Simulation summary

Task: estimate the HSE06 result for an Au_i center in diamond cubic Si (charge 0, spin 1/2, about Td symmetry, nucleus: Si with 4 Si at 2.35 to 2.36 Å, 9.74 Å from the atom with the most spin, mean of 12 alike) (remark: this charge is never the stable one; probably depends on the cell's size).
Answer: Voronoi spin population of the atom 0.005 electrons and integrated p spin density inside the atomic PAW sphere 0.001 electrons

Q: What does PBEsol on HSE06 geometries give for Ge on Si's site next to a vacancy of O in α-quartz SiO2 (P3221) (charge +1, spin 1/2, about C1 symmetry, nucleus: Si with 4 O at 1.58 to 1.81 Å, part of the defect, 4.37 Å from the atom with the most spin) (remark: this charge is never the stable one)?
A: The Voronoi spin population of the atom is 0.001 electrons.

Task: estimate the r2SCAN on HSE06 geometries result for the (B_Si + B_Si) complex in β-Si3N4 (charge -1, spin 1/2, about Cs symmetry, nucleus: Si with 4 N at 1.73 to 1.76 Å, 3.28 Å from the atom with the most spin, mean of 4 alike).
Answer: Voronoi spin population of the atom 0.000 electrons

Q: What does r2SCAN on HSE06 geometries give for Cl on C's site in 4H-SiC (P63mc) (4H polytype, charge +2, spin 1/2, on the hexagonal site of C, about Cs symmetry, nucleus: Si with 4 C at 1.89 to 1.91 Å and 1 Si at 2.63 Å, 2.63 Å from the atom with the most spin)?
A: The Voronoi spin population of the atom is 0.050 electrons.